Simulation summary

At the r2SCAN+rVV10 level, a surface Al atom (bonded to 5 O; 1.9 Å below the adsorbate-free surface's top heavy atom) beside intact adsorbed AlMe2(OiPr) on a-Al2O3 functionalized with OH at 7.2 groups/nm² (surface coverage 0.90 nm⁻²) (remark: one small patch, and a learned potential made the glass; the surface is metastable, as it has a lower form; a bond of the surface opens) shows a length of the shortest aluminum–oxygen bond of 1.75 Å and a maximum bond distance r_max(Al–O) of 2.14 Å.
At the r2SCAN+rVV10 level, an Al atom (in C6H19AlHfN3O2; bonded to 2 O, and to 2 O of the surface) of the adsorbed product of the step Al-O-H* + Hf(NMe2)4 → Al-O-Hf(NMe2)3* + HNMe2 (earlier: AlMe3 monomer binds at O-H and loses Me as CH4, then H2O replaces the grafted group's Me with OH, releasing CH4 (twice)) on α-cristobalite SiO2(101) with 4.9 Q³ silanols/nm² (surface coverage 0.61 nm⁻²) (remark: the product may have lower forms) shows a length of the shortest aluminum–oxygen bond of 1.71 Å, a maximum bond distance r_max(Al–O) of 1.73 Å, a distance from Al to the nearest surface O atom of 1.72 Å, an Al-O bond length to surface (max) of 1.92 Å and a height h above the top non-H atom of the adsorbate-free slab of 0.8 Å.